{"compound": "clean Ru(0001) surface", "system": "reaction MoO2Cl2 → MoO2Cl* + Cl* at a full inhibitor layer of pyridine (bound by pyridine → pyridine*; 2.5 per nm²), less one molecule per cell,, 1.57 nm² cell", "method": "r2SCAN+rVV10", "remark": "not checked against measurements", "reaction energy (from the separated reactants to the adsorbed products) [eV]": -4.22}
{"compound": "loss of a C atom from CCC* to the Si-terminated NbSi2(10-12) surface, leaving C2* + C*", "method": "rev-vdW-DF2", "remark": "not checked against measurements; the surface itself rearranges", "reaction energy (each species adsorbed separately) [eV]": 0.82}
{"compound": "N atom transfer from adsorbed CH2N to the Si-terminated NiSi2(111) surface, leaving CH2*", "method": "optB88-vdW//rev-vdW-DF2", "remark": "not checked against measurements", "reaction energy (each species adsorbed separately) [eV]": 0.79}
{"compound": "amorphous SiO2 film surface with an areal OH density of 4.1/nm²", "system": "reaction [C4H9O3P]H* + HfCp(NMe2)3 → [C4H9O3P]Hf(C5H5)(NMe2)2* + HNMe2 (HfCp(NMe2)3 = (cyclopentadienyl)tris(dimethylamido)hafnium) at a full inhibitor layer of butylphosphonic acid (bound by BuPO3H2 + OH* → PC4H10O3* + H2O; 3.4 per nm²), less one molecule per cell,, 1.45 nm² cell", "method": "rev-vdW-DF2//r2SCAN+rVV10", "remark": "not checked against measurements; one patch of a glass that a learned potential made; the slab has a lower form", "reaction energy (from the separated reactants to the adsorbed products) [eV]": -1.58, "reaction energy (from the separated reactants to the separated products) [eV]": -1.07}
{"compound": "surface reaction Ti(CH3)I3* + H* → TiI3* + CH4* on the Al-terminated Al3Ti(110) surface", "method": "rev-vdW-DF2", "remark": "this method puts whole depositions too far uphill", "reaction energy (each species adsorbed separately) [eV]": -0.40}
{"compound": "the reaction Al(CH3)2ClF* + IrF5* → Ir(CH3)F5* + Al(CH3)ClF* on Al/Ir-terminated IrAl(110)", "method": "rev-vdW-DF2", "remark": "this method puts whole depositions too far uphill", "reaction energy (each species adsorbed separately) [eV]": 0.61}
{"compound": "reaction Ta((CH3)3CN)(N(CH3)2)(NH)* → Ta((CH3)3CN)(N(CH3)2)N* + H* on N-terminated ε-TaN(10-11)", "method": "optB88-vdW//rev-vdW-DF2", "remark": "this method puts whole depositions too far uphill", "reaction energy (each species adsorbed separately) [eV]": -0.48}
{"compound": "reaction H2* + Cl* → HCl* + H* on Si-terminated C49-TiSi2(021) (axes a < c < b)", "method": "rev-vdW-DF2", "remark": "not checked against measurements", "reaction energy (each species adsorbed separately) [eV]": 0.89}
{"compound": "dissociation of Cl from adsorbed SiClOC(CH3)(CHC(CH3)(O)), leaving SiOC(CH3)(CHC(CH3)(O))* with Cl* also adsorbed, on the Si-terminated (111) facet of CoSi2", "method": "r2SCAN+rVV10//rev-vdW-DF2", "remark": "not checked against measurements", "reaction energy (each species adsorbed separately) [eV]": 0.42}
{"compound": "elementary step COH* → OH* + C* on the silicon-terminated (011) surface of PtSi (indexed with b < a < c)", "method": "rev-vdW-DF2", "remark": "not checked against measurements; the surface itself rearranges", "reaction energy (each species adsorbed separately) [eV]": -0.65}
{"compound": "amorphous Ta2O5 with 4.7 OH per nm², carrying the product of Mo(CO)6 → Mo(CO)5* + CO", "system": "reaction Mo(CO)5* + H2 → Mo(CO)4(H2)* + CO, 1.27 nm² cell", "method": "optB88-vdW//r2SCAN+rVV10", "remark": "not checked against measurements; one patch of a glass that a learned potential made; the reference surface relaxed to a lower form; the slab has a lower form", "reaction energy (from the separated reactants to the adsorbed products) [eV]": 0.65, "reaction energy (from the separated reactants to the separated products) [eV]": 0.91, "desorption energy of the gaseous product [eV]": 0.26}
{"compound": "the reaction Mo((CH3)3CN)2(N(CH3)2)2* → Mo((CH3)3CN)2(N(CH3)2)* + N(CH3)2* on Si-terminated tetragonal MoSi2(112)", "method": "optB88-vdW//rev-vdW-DF2", "remark": "this method puts whole depositions too far uphill", "reaction energy (each species adsorbed separately) [eV]": -1.40}
{"compound": "amorphous SiOCN network in which 11% of the atoms are hydrogen (simulation cell Si40O40N18C10H14)", "system": "reaction Si-O + H2 → Si-H + H-O of one molecule with one Si-O bond, at one 1.62 Å bond picked as typical, with the attacked Si bonded to 3 O and 1 N, and the leaving O to 2 Si at an angle of 120° to the bond", "method": "r2SCAN+rVV10", "remark": "this method missed its lab check on reaction energies; the glass is a bond-switching model; the attacked bond doesn't fully break", "reaction energy (from the free gas and the empty glass, negative if favourable) [eV]": 1.68}
{"compound": "dissociation of adsorbed CH3NC(CH3)NCH2O into adsorbed CH3NC(CH3)NCHO and H on Cu(111)", "method": "optB88-vdW//rev-vdW-DF2", "remark": "not checked against measurements", "reaction energy (each species adsorbed separately) [eV]": -0.32}
{"compound": "surface reaction HN(CH3)2* → CH3NHCH2* + H* on the Si-terminated MnP-type RhSi(011) surface (axes b < a < c)", "method": "rev-vdW-DF2", "remark": "not checked against measurements", "reaction energy (each species adsorbed separately) [eV]": 0.56}
{"compound": "organosilicate glass (SiCOH) with two methyl groups to three Si (modelled as Si27C18O45H54)", "system": "reaction Si-O + H2S → Si-SH + H-O of one molecule with one Si-O bond, at one 1.62 Å bond picked as typical, with the attacked Si bonded to 3 O and 1 C, and the leaving O to 2 Si at an angle of 150° to the bond", "method": "r2SCAN+rVV10", "remark": "this method missed its lab check on reaction energies; the glass is a bond-switching model", "reaction energy (from the free gas and the empty glass, negative if favourable) [eV]": 0.90}
{"compound": "amorphous Al2O3 with 7.2 OH per nm²", "system": "reaction Hf(OiPr)4 → Hf(OiPr)3* + OiPr* (Hf(OiPr)4 = tetraisopropoxohafnium), 2.22 nm² cell", "method": "rev-vdW-DF2//r2SCAN+rVV10", "remark": "not checked against measurements; one patch of a glass that a learned potential made; other bonds change too; the slab has a lower form", "reaction energy (from the separated reactants to the adsorbed products) [eV]": -2.40}
{"compound": "hydroxylated monoclinic ZrO2(-111), with 4.5 bridging OH per nm²", "system": "reaction O-H* + WF6 → O-WF5* + HF (first ligand exchange), 1.33 nm² cell", "method": "r2SCAN+rVV10", "remark": "not checked against measurements; other bonds change too", "reaction energy (from the separated reactants to the separated products) [eV]": -2.48, "reaction energy (from the separated reactants to the adsorbed products, before desorption) [eV]": -3.09, "desorption energy of the gaseous product [eV]": 0.61}
{"compound": "otherwise clean Ge(001)-2×1 in which one C atom replaces the first atom's dimer partner", "system": "reaction H* + H* → H2(g) (recombinative desorption) at neighbouring atoms of two dimers in one row (Ge-H and Ge-H), 2.56 nm² cell", "method": "HSE06-D3(BJ)//r2SCAN+rVV10", "remark": "not checked against measurements", "reaction energy (to the separated products) [eV]": 0.81}
{"compound": "dissociation of adsorbed CH3N(CH3)CHCHN(CH3)CH3 into adsorbed CH3N(CH3)CHCN(CH3)CH3 and H on Co(0001)", "method": "rev-vdW-DF2", "remark": "not checked against measurements", "reaction energy (each species adsorbed separately) [eV]": -0.32}
{"compound": "the reaction SiH2OH* → SiH2* + OH* on Mo(110)", "method": "RPBE//rev-vdW-DF2", "remark": "not checked against measurements", "reaction energy (each species adsorbed separately) [eV]": -0.11}
{"compound": "AlCl2* dissociation to AlCl* + Cl* on the (110) face of the γ phase of TiAl, Al-terminated", "method": "r2SCAN+rVV10//rev-vdW-DF2", "remark": "this method puts whole depositions too far uphill; the slab's lower magnetic state isn't used", "reaction energy (each species adsorbed separately) [eV]": 0.27}
{"compound": "dissociation step Al(C5H7O2)* → Al* + C5H7O2* (C5H7O2 = acetylacetonate) on Rh(211)", "system": "acac: acetylacetonate", "method": "r2SCAN+rVV10//rev-vdW-DF2", "remark": "this method puts whole depositions too far uphill; the slab's lower magnetic state isn't used", "reaction energy (each species adsorbed separately) [eV]": 0.83}
{"compound": "the reaction CH2NH* → CHNH* + H* on Al/Rh-terminated RhAl(110)", "method": "RPBE//rev-vdW-DF2", "remark": "not checked against measurements", "reaction energy (each species adsorbed separately) [eV]": -0.22}